LaPdSn in Pnma by HSE06 (remark: doubtful: it includes the strain energy of another functional's geometry) => formation enthalpy -1.08 eV atom⁻¹
YMn6Ge6 in P6/mmm, (10-11) surface, 3.9 Å film by PBEsol+SOC => magnetic moment 1.21 μB per atom